Calculated properties

Formula; Space group; Case; Theory; Remark; Result; measured
Mg2Ta2O7; C2/m; -0.5% uniaxial strain along [100]; HSE; -; "optical absorption threshold at 10 per micron 6.097 eV; reflectance at 589 nm 8.918 %; n at 589 nm 1.851; optical extinction coefficient at a wavelength of 589 nm 0.000; n at 193 nm 2.531; optical extinction coefficient at a wavelength of 193 nm 0.463"; -
K2Li4SbAs; Pmm2, No. 25; +1.5% biaxial strain in the (001) plane; r²SCAN; -; "median energy of optical excitations 3.957 eV; E_strain 1.271 meV per atom; avg. in-plane stress (+ = tension) 0.695 GPa"; -
Pt4ZrSTe9; Cm, No. 8; -; r2SCAN+rVV10; -; formation enthalpy -0.55 eV/atom; -
CdHg4S3Te2; Imm2, No. 44; -; GGA-PBEsol; without LO-TO splitting; maximum zone-center phonon frequency (no LO-TO splitting) 245 cm-1; -
NaS (disodium disulfide); Cmce, No. 64; -; HSE03; -; calculated direct band gap 2.746 eV; -
In4SSeTe4; Cm, No. 8; on the lattice of Sb4SSeTe4; LDA; -; DOS within ~0.2 eV of EF 0.177 states/eV per atom; -
Fe6GaCd; P4/mmm, No. 123; on the lattice of Fe6GaIn; BEEF-vdW; -; total magnetic moment per atom 1.83 μB per atom; -
CrSi2 (chromium disilicide); Fddd, No. 70; +2.25% shear strain between [010] and [100]; PBE0-1/3; doubtful; calculated VBM–CBM gap 1.73 eV; unstrained CrSi2 (P6222): band gap = 0.36 eV (single crystal, indirect, optical)
BaLa4Y4; I4/mmm; -; GGA-PBEsol; -; lowest zone-centre optic mode frequency (negative when imaginary) 56.29 cm-1; -
BiAsS3; R3m; on the lattice of BiAsSe3; LDA (VWN); -; calculated VBM–CBM gap 0.50 eV; -
Si4GeSn3; P3m1, No. 156; -0.8% biaxial strain in the (0001) plane; GGA-PBEsol; -; V/N 25.1 Å³/atom; -
InAl3N2As2; R3m, No. 160; -; HSE; -; DOS within ~0.2 eV of EF 0.043 states/eV per atom; -